Simulation summary

rearranged form of bare monoclinic HfO2(001), then modified (O replaced by 2 Cl: 2.8 per nm²), recoil ejection of HfCl from the surface, kick along the outward normal to the group HfCl as a whole, which has 3 Hf-O and 1 Hf-Cl bonds to the surface and whose Hf lies 2.27 Å below the highest atom, 1.06 nm² cell at 0 K, one trajectory after a recoil of 12.06 eV; r2SCAN molecular dynamics (remark: may be off, as the trajectory didn't conserve energy well); angle of its flight from the normal (as the HfCl2O comes clear) 42 degrees; kinetic energy of its lateral motion (as the HfCl2O comes clear) 0.75 eV; kinetic energy of its rotation and vibration (as the HfCl2O comes clear) 0.74 eV; kinetic energy of the slab (as the HfCl2O comes clear) 1.86 eV; largest displacement in the slab (as the HfCl2O comes clear) 0.74 Å
a shorted capacitor of wurtzite AlN (0001) between Pt(111) electrodes, 8 cation planes thick, fcc Pt strained to fit the film, abrupt single-domain model, with 1/3 H added for each outermost cation at its top interface, polarized toward the top interface, planes counted from the interface that the polarization points away from; r2SCAN+rVV10 (remark: not checked against measurements; an electrode reconstructed); mean cation Bader charge in cation plane 1 2.40 e; mean cation Bader charge in cation plane 2 2.40 e; mean cation Bader charge in cation plane 3 2.40 e; mean cation Bader charge in cation plane 4 2.40 e; mean cation Bader charge in cation plane 5 2.40 e; mean cation Bader charge in cation plane 6 2.40 e
the aqueous cleavage of the Ge-H bond of GeH2(GeH3)-H (a cluster model of germanium) by OH⁻ with N(CH3)4⁺, 3 further explicit waters, etchant at 1 mol/L, its parts already together, direct path with no adduct; ωB97M-V/C-PCM//B3LYP-D4 (remark: this method missed its lab check; in ωB97M-V/SMD it lies below a neighboring minimum, so is no barrier from that side); Gibbs energy of the second transition state relative to the separated reactants (H transfer, 25 °C) 104.2 kJ/mol
zinc-blende GaAs in F-43m, N on As's site next to Si on Ga's site, in its lowest form at each charge; HSE (remark: the pair may not be bound; a charge isn't stable at this strain); transition level above the valence band top at +2% biaxial strain in the (001) plane in the most favourable orientation (+1/-1) 0.958 eV
TiN(111) with NH adsorbed at 100% of the lattice positions that the next N atoms would occupy, C atom (in C6H18HfN3; bonded to 3 H and N; one of 6 alike) of the adsorbed product of the step N-H* + Hf(NMe2)4 → N-Hf(NMe2)3* + HNMe2, coverage 1.08 per nm²; r2SCAN ΔSCF on r2SCAN+rVV10 geometries (remark: not checked against measurements; an idealized termination; the product may have lower forms); initial-state part of the C 1s shift (relative to C bonded to 3 H and N in gaseous Hf(NMe2)4, a mean over 8 such atoms, after adding the adsorbate-free surface's work function) -1.10 eV
3C-SiC in F-43m, Cr on Si's site, 3C polytype, charge 0, spin 1, about Td symmetry, nucleus: Si with 4 C at 1.89 Å, 5.34 Å from the atom with the most spin, mean of 12 alike; HSE; net spin on the atom (in its Voronoi cell) 0.000 electrons
Ti3SiC2 in P63/mmc, iron on the carbon site; PBEsol on r2SCAN geometries (remark: not checked against measurements); solution energy (against bulk Fe and diamond) 4.74 eV
SiH2F2/Mo5Si3(110) (Si-terminated); rev-vdW-DF2; shortest bond from adsorbate Si to surface Mo 2.52 Å; shortest bond from adsorbate H to surface Mo 1.78 Å; F-Si bond length within the adsorbate 1.61 Å; Si-H bond length within the adsorbate 1.68 Å
amorphous Ga-Zn oxide (Ga:Zn = 1:1), Zn atom (neighbours O at 1.96, 2.01, 2.02 and 2.03 Å; nearest metal Zn at 2.80 Å; 1.61 Å from the defect) at an O vacancy (charge +2; the missing O was bonded to 2 Ga and 1 Zn; nearest metals Zn at 1.6 Å, Ga at 2.2 Å, Ga at 2.6 Å, Zn at 3.2 Å and Ga at 3.3 Å); r2SCAN ΔSCF (remark: not checked against measurements; a learned potential made the glass; includes a lasting rearrangement of the glass; without the cell's charged background, about 0.2 eV higher per unit of positive charge); core-level Zn 2p binding-energy shift (relative to its element's mean in the defect-free film) 0.71 eV
cubic La2O3, antimony on the lanthanum site, on the 8a site with 6 O neighbours at a mean 2.45 Å; r2SCAN with HSE06 band edges (remark: r2SCAN misplaces the host's 4f levels; the host's gap may be too narrow); transition level above valence band (+2/0) 2.74 eV; transition level below conduction band (+2/0) 2.18 eV; transition level above valence band (0/-2) 3.89 eV; transition level below conduction band (0/-2) 1.04 eV
hydroxylated (111) surface of MgO bearing 13.1 bridging OH groups per nm², following replacement of 9.8 of these groups per nm² with bromine, 0.92 nm² cell; r2SCAN+rVV10 (remark: a rebuilt layer, which a real surface needn't reach); mean Bader charge (added Br bonded to 3 Mg) -0.84 e; mean Br-Mg bond length (added Br bonded to 3 Mg) 2.654 Å
HfN in Fm-3m, antimony on the hafnium site; r²SCAN (remark: not checked against measurements); solution energy (against bulk Sb and bulk Hf) 7.69 eV
quartz-type GeO2, germanium vacancy, net spin 0 μB at charge -2 and 1 μB at charge -3, in a metastable form at charge -2; HISS (remark: a lower electronic state was found; one charge is never the lowest (negative U); an unsure charge correction; from an extrapolated curve; such values missed their lab check); relaxation energy (charge -3, from the geometry of charge -2) 1.11 eV
O-deficient site (V_O) with added S close to the a-SiO2/a-InGaZnO4 interface, 3.3 Å into the amorphous InGaZnO4 from interface 1; HSE (remark: one site in one model; this method missed its lab check); isotropic S-33 hyperfine coupling of the atom with the most spin (charge state +1) 24.3 MHz
Rh(111) (clean surface), ordered monolayer of the alkyne C14H26 (R-C≡CH → RCC* + ½ H2, R = dodecyl); rev-vdW-DF2 (remark: not checked against measurements; a small difference, which magnifies errors); reaction energy per added molecule (on going from 4.02 to 4.60 per nm², negative if favourable) -2.6 eV; reaction energy per added molecule (on going from 4.60 to 5.36 per nm², negative if favourable) -2.0 eV
near-interface Si dangling bond (back bonds: 2 Si, 1 O) in HfSiO4 on Si(001), 0.7 Å into the Si from interface 1, the upper (001) face of Si against HfSiO4, total charge 0, reaction: among the atoms of Si• + HCl, a step that breaks O-Hf and O-H and forms Si-H and Si-Cl; r²SCAN (remark: one path at one site in one model; the start was held apart, and is no minimum; not checked against measurements); energy of the initial state relative to the neutral dangling bond alone and HCl in the gas 0.64 eV
gallium zinc oxide (amorphous, 5 Ga per 1 Zn), O atom (bonded to 3 Ga; 3.01 Å from the defect) at an O vacancy (charge 0; the missing O was bonded to 2 Ga and 1 Zn; nearest metals Zn at 1.6 Å, Ga at 1.7 Å, Ga at 1.7 Å, Ga at 3.2 Å and Ga at 3.7 Å); r²SCAN (remark: such values missed their lab check; a learned potential made the glass); quadrupole coupling C_Q of ¹⁷O 6.46 MHz; field-gradient asymmetry η 0.48
the reaction MoI4(g) + 2 Si2H6(g) → MoSi2(s) + 2 SiI2(g) + 6 H2(g); ωB97M-V with measured sublimation enthalpies and rev-vdW-DF2's formation energy of the solid (remark: this method missed its lab check); reaction enthalpy at 298 K -2.15 eV
GaN in P63mc, Ti_Ga at the perfect basal screw dislocation, Burgers vector 1/3⟨11-20⟩, line along ⟨11-20⟩, core structure: shuffle set, in the middle of a six-membered ring, one defect per 12.7 Å of line; r²SCAN (remark: this method missed its lab check in Si); binding energy to the dislocation (positive if they attract, Fermi level 0.16 eV above the valence band) 0.57 eV; binding energy to the dislocation (positive if they attract, Fermi level 2.15 eV above the valence band) 0.57 eV
GeTe in R3m, polar rhombohedral structure, in uniaxial strain normal to (11-20), lateral lattice held; r²SCAN; stiffness of the softest long-wavelength acoustic wave (at 3% tensile strain) 6.9 GPa
Si(SiH3)3-Br + OH⁻ (Si-Br cleavage in water, cluster model of halogen-etched Si), no further explicit waters, etchant at 1 mol/L, direct path with no adduct; DLPNO-CCSD(T)/CBS//B3LYP-D4 plus ωB97M-V/SMD solvation (remark: this method missed its lab check; with so few waters the separated reactants lie too high, so the etchant seems too reactive); Gibbs energy of the reactant complex relative to the separated reactants (25 °C) 18.2 kJ/mol; Gibbs energy of the product complex relative to the separated reactants (25 °C) -133.0 kJ/mol
AlSb, manganese interstitial defect, in the growth that favours it most, with chemical potentials relative to the elements of -0.45 eV for Mn; r2SCAN+rVV10 with HSE06 band edges (remark: a lower state may be missing; not checked against measurements); formation energy with Fermi level at valence band top (charge +2) 0.47 eV; formation energy with Fermi level at valence band top (charge +1) 1.23 eV; formation energy with Fermi level at valence band top (charge 0) 2.60 eV; formation energy with Fermi level at valence band top (charge -2) 5.96 eV; formation energy with Fermi level in mid gap 2.11 eV
amorphous ZrF4 (a-ZrF4), reaction Zr(acac)4* → Zr vacancy + Zr(acac)4(g) at a top Zr atom (originally bonded to 6 F), 1.39 nm² cell; r2SCAN+rVV10 (remark: not checked against measurements; a state may be metastable; crowded by its periodic images; one site of one small amorphous model); desorption energy of the etch product 2.56 eV
indium zinc oxide (amorphous, 1 In per 3 Zn), O atom (bonded to 1 In and 3 Zn; 3.20 Å from the defect) at interstitial H (charge -1; as H on metal; nearest metals Zn at 1.6 Å, Zn at 2.4 Å, Zn at 2.4 Å, Zn at 2.7 Å and Zn at 3.2 Å); HSE06 on r2SCAN geometries (remark: such values missed their lab check; a learned potential made the glass; usually not the lowest form at this charge; includes a lasting rearrangement of the glass); quadrupole coupling C_Q of ¹⁷O -1.52 MHz
interstitial O near the interface of amorphous Al2O3 on amorphous InGaZnO4, 1.5 Å into the amorphous InGaZnO4 from interface 2, bonded to 1 Al + 1 O at charge 0, bonded to 1 Al + 2 In at charge -2; HISS (remark: one site in one model; includes a wider rearrangement of the stack; not converged with the cell's size; the same calculation in HSE06 missed its lab check); effective correlation energy U (charge -1) -0.55 eV
ordered Hf0.5Zr0.5O2 in Pc, titanium–lanthanum complex (Ti_Hf–La_Zr), polar orthorhombic phase, Hf and Zr in alternate (001) planes, charge 0, spin 1/2, about C1 symmetry, nucleus: Ti with 7 O at 1.82 to 2.59 Å, part of the defect, 2.59 Å from the atom with the most spin; r2SCAN on HSE06 geometries (remark: a lower, rearranged state exists); net spin on the atom (in its Voronoi cell) -0.022 electrons
TiN(001)/a-Al2O3/TiN(001) stack, Ti atom (bonded to 1 H at 1.92 Å and 5 N at 2.04 to 2.16 Å; bonded to the added H; 1.9 Å into the electrode from the electrode's outer plane) at interstitial H (3.6 Å into the electrode from the electrode's outer plane) in a stack; r²SCAN (remark: one small model of the interface; the stack has a lower, rebuilt form); Bader charge of Ti (ground state) 1.75 e
wurtzite ZnO in P63mc, Sn on Zn's site next to interstitial H, net spin 1 μB at charge +2 and 0 μB at charge +1; r²SCAN (remark: one charge is never the lowest (negative U); the pair isn't bound at some charges; such values missed their lab check); effective phonon energy (charge +2, along the +2/+1 configuration coordinate) 24 meV; relaxation energy (charge +1, from the geometry of charge +2) 0.72 eV; Huang Rhys factor (charge +1, from the geometry of charge +2) 22; effective phonon energy (charge +1, along the +2/+1 configuration coordinate) 27 meV; emission width at 0 K (electron capture at charge +2) 0.38 eV
Ge(100)-p(2×2) (clean, buckled dimers), band of the antisymmetric C-H stretch of CH3 bonded to N (2 modes per cell) at the reacting site after the step SiMe3(NMe2) → SiMe3* + NMe2*, 1.3 nm² cell; GGA-PBEsol (remark: the product may have lower forms); harmonic wavenumber (intensity-weighted mean) 2987 cm-1
C substituting for Si at the coincidence interface of tetragonal MoSi2(110) with TiN(001), one solute atom per 1.06 nm², matched at 6:12 surface cells, rotated by 1.7°, TiN strained by 2.7% and -3.8%; RPBE (remark: the same calculation in r2SCAN missed its lab check; an idealized interface, with no sites tried inside the TiN); Rice-Wang change in the work of separation per solute atom (negative if embrittling) (solute on the MoSi2 fracture surface) 0.49 eV
MgZnO2 (Pmc2₁) with 12.5% W substitution for Mg (2.6×10²¹ cm⁻³), ordered alloy, periodic array of neutral dopants, at the undoped r2SCAN lattice, no spin-orbit coupling; r²SCAN (remark: not checked against measurements; the host is distorted throughout the cell); shift on doping of the lowest level into which the valence band edge splits (minority spin) -0.492 eV; spectral weight of the lowest level into which the valence band edge splits (minority spin) 9 %; shift on doping of the second-lowest level into which the valence band edge splits (minority spin) -0.360 eV; spectral weight of the second-lowest level into which the valence band edge splits (minority spin) 14 %; shift on doping of the third-lowest level into which the valence band edge splits (minority spin) 0.031 eV; spectral weight of the third-lowest level into which the valence band edge splits (minority spin) 45 %
monoclinic Ga2O3, cobalt on the gallium site, on the Ga site with 6 O neighbours at a mean 2.00 Å, net spin 2 μB at charge 0 and 3 μB at charge -1, in a metastable form at charge 0; HSE (remark: a lower electronic state was found; the host also self-traps holes; such energies were too low in their lab check); vertical emission energy if radiative (hole capture at charge -1) 1.02 eV; vertical photoionization energy (hole release from charge 0) 3.40 eV